{"compound": "monoclinic Pb1 Se3", "space_group": "P21/m, No. 11", "method": "r²SCAN+rVV10", "G [GPa]": 11, "modulus of elasticity [GPa]": 29}
{"compound": "Bi12Ta3WO28", "space_group": "P1", "method": "DFT (r2SCAN)", "mean atomic volume [Å³/atom]": 15}
{"compound": "monoclinic Cs24 O24 Pr7 Sc1(110)", "space_group": "Cm, No. 8", "method": "DFT (r2SCAN)", "remark": "perhaps lowered by a distortion", "specific surface energy [J/m^2]": 0.2}
{"compound": "triclinic Co3 La2 O9 Sr1", "space_group": "P-1, No. 2", "method": "DFT (r2SCAN)", "density ρ [g/cm³]": 6.75, "signed distance to the hull of all other phases (positive above) [meV/atom]": 25, "cohesive energy Ec [eV atom⁻¹]": 5.66}
{"compound": "monoclinic Co1 Si2 Ta2(31-1)", "space_group": "C2/m, No. 12", "method": "DFT (r2SCAN)", "non-dissociative H2O adsorption energy with the r2SCAN functional [eV]": -0.96}
{"compound": "monoclinic N6 Y5 Zr1(10-1)", "space_group": "C2/m, No. 12", "method": "DFT (r2SCAN)", "vacuum work function [eV]": 1.9}
{"compound": "monoclinic Bi2 O10 Se3", "space_group": "C2/c, No. 15", "method": "r²SCAN+rVV10", "density ρ [g/cm³]": 6.23, "signed distance to the hull of all other phases (positive above) [meV/atom]": -23, "cohesive energy Ec [eV atom⁻¹]": 3.84}
{"compound": "orthorhombic Co2 La3 Sn7", "space_group": "Cmmm, No. 65", "method": "DFT (PBEsol)", "G [GPa]": 43, "modulus of elasticity [GPa]": 110}
{"compound": "CaCo3Si2", "space_group": "Imma", "method": "DFT (r2SCAN)", "G [GPa]": 94, "modulus of elasticity [GPa]": 232}
{"compound": "cubic Ac1 Ga1 O3(110)", "space_group": "Pm-3m, No. 221", "method": "r²SCAN+rVV10", "remark": "about 1.2 eV less on a face of like energy", "electron affinity at the semilocal level [eV]": 2.68, "semilocal ionization energy [eV]": 6.68}
{"compound": "monoclinic Ba2 O3 Zn1", "space_group": "C2/c, No. 15", "method": "DFT (r2SCAN)", "incompressibility [GPa]": 83}
{"compound": "orthorhombic Mn1 Rb2 Te2", "space_group": "Ibam, No. 72", "method": "DFT (r2SCAN)", "highest magnetic moment on any atom [μ_B]": 4.33, "saturation magnetic polarisation Js [T]": 0.00, "energy by which FM order is favored over the best competing order [meV per magnetic atom]": -103}
{"compound": "Magnéli phase Ti7O13", "method": "r²SCAN+U", "G [GPa]": 93, "modulus of elasticity [GPa]": 242}
{"compound": "Hf2TiN", "space_group": "R-3m", "method": "DFT (r2SCAN)", "mean atomic volume [Å³/atom]": 16}
{"compound": "orthorhombic In2 Pt3 Sb1", "space_group": "Cmcm, No. 63", "method": "r²SCAN+rVV10", "G [GPa]": 43, "modulus of elasticity [GPa]": 117}
{"compound": "Ag3PS4", "space_group": "Pmn21", "method": "r²SCANh", "formation energy per atom [eV atom⁻¹]": -0.3}